Computed values

DFT-PBEsol predicts that Ni substituting for Pd in MgSc4PdCu2 (R-3m) (1 in 4) has an electronic density of states near the Fermi level (within about 0.4 eV) of 0.849 states/eV per atom.